{"formula": "Ta3NbHf2C6", "sg": "P3m1", "xc": "DFT-r2SCAN", "ΔEf [eV atom⁻¹]": -0.89}
{"formula": "PbGeSi", "sg": "C2/m", "xc": "DFT-PBEsol", "ΔEf [eV atom⁻¹]": 0.25}
{"formula": "In2SiBi2", "sg": "C2/m", "xc": "mBEEF", "remark": "doubtful: it includes the strain energy of another functional's geometry", "ΔEf [eV atom⁻¹]": 0.31}
{"formula": "Sr2Hg4AlInSi2", "sg": "C2", "xc": "vdW-DF-C09", "ΔEf [eV atom⁻¹]": -0.42}
{"formula": "Au9Nb2Hf", "sg": "P-3m1", "xc": "r2SCAN+D3(BJ)-ATM", "remark": "doubtful: a missing or small moment may come from starting with too little spin, or none", "ΔEf [eV atom⁻¹]": 0.09}
{"formula": "SnZn2Cd3", "sg": "P4/mmm", "xc": "PET-MAD-S 1.6 (machine-learned potential)", "ΔEf [eV atom⁻¹]": 0.11}
{"formula": "Be6CdS7", "sg": "R3m", "xc": "r2SCAN+rVV10", "ΔEf [eV atom⁻¹]": -1.16}
{"formula": "GaIr2Ca2Si", "sg": "P4mm", "xc": "PET-MAD-S 1.6 (machine-learned potential)", "ΔEf [eV atom⁻¹]": -0.77}
{"formula": "YAg2Zn2", "sg": "I4/mmm", "xc": "DFT-r2SCAN", "ΔEf [eV atom⁻¹]": -0.25}
{"formula": "Pt2ZrS2Se4", "sg": "Cm", "xc": "DFT (LDA)", "remark": "doubtful: it includes the strain energy of another functional's geometry", "ΔEf [eV atom⁻¹]": -0.75}
{"formula": "Sn2ZrSe4Te2", "sg": "P3m1", "xc": "HSE06+D3(BJ)", "ΔEf [eV atom⁻¹]": -0.66}
{"formula": "HfGeO4", "sg": "C2221", "xc": "DFT-r2SCAN", "remark": "doubtful: it includes the strain energy of another functional's geometry", "ΔEf [eV atom⁻¹]": -2.55}
{"formula": "Sr2RuRhFe2Si4", "sg": "C222", "xc": "DFT (LDA)", "remark": "doubtful: it includes the strain energy of another functional's geometry", "ΔEf [eV atom⁻¹]": -0.64}
{"formula": "Ti5NbC6", "sg": "P-3m1", "xc": "MS-B86bl", "remark": "doubtful: it includes the strain energy of another functional's geometry", "ΔEf [eV atom⁻¹]": -0.87}
{"formula": "ordered Cs0.5K0.5AuF4", "sg": "Imm2", "xc": "DFT-HSE06", "ΔEf [eV atom⁻¹]": -1.81}
{"formula": "ordered HgBe2S1.5Se1.5", "sg": "P3m1", "xc": "DFT-r2SCAN", "ΔEf [eV atom⁻¹]": -0.69}
{"formula": "AlCu2Ag", "sg": "Ama2", "xc": "DFT-r2SCAN", "ΔEf [eV atom⁻¹]": -0.07}
{"formula": "ordered K0.5Na0.5InSi", "sg": "P4mm", "xc": "DFT-HSE06", "ΔEf [eV atom⁻¹]": 0.04}
{"formula": "ordered CdBeS0.5Se1.5", "sg": "P3m1", "xc": "DFT-r2SCAN", "ΔEf [eV atom⁻¹]": -0.78}
{"formula": "ordered AlP0.5Sb0.5", "sg": "Cm", "xc": "r2SCAN+SOC", "ΔEf [eV atom⁻¹]": -0.45}
{"formula": "Co3Al2Ge", "sg": "Cmmm", "xc": "vdW-DF2", "ΔEf [eV atom⁻¹]": -0.32}
{"formula": "MgTeSe4", "sg": "P2/c", "xc": "PET-OMat-S (machine-learned potential)", "ΔEf [eV atom⁻¹]": -0.26}
{"formula": "AlSnKF6", "sg": "P1", "xc": "SG4", "remark": "doubtful: it includes the strain energy of another functional's geometry", "ΔEf [eV atom⁻¹]": -2.90}
{"formula": "PtPdBr6", "sg": "R-3", "xc": "DFT-HSE06", "ΔEf [eV atom⁻¹]": -0.27}